Computed values

Zn2GaNO2 in #36; HSE06; lattice parameter along the a axis: 9.654 Å; cell length b: 5.617 Å; c lattice constant: 5.243 Å; density: 5.758 g/cm³; mean distance to the closest neighbouring atom: 1.923 Å; mean Zn–neighbor distance (4 nearest neighbors): 2.013 Å